First-principles data

| crystal | symmetry | system | functional | remark | in-plane normal stress (along [0001], at the highest stress, positive in tension) [GPa] | in-plane normal stress (perpendicular to [0001] in the plane, at the highest stress, positive in tension) [GPa] | shortest Zn-O distance (among the unstrained crystal's neighbours, at the highest stress) [Å] | longest Zn-O distance (among the unstrained crystal's neighbours, at the highest stress) [Å] |
|---|---|---|---|---|---|---|---|---|
| OZn | P63mc | wurtzite structure, in uniaxial strain normal to (11-20), lateral lattice held | DFT (r2SCAN) | past the first instability in r2SCAN | 12.1 | 13.5 | 2 | 2.28 |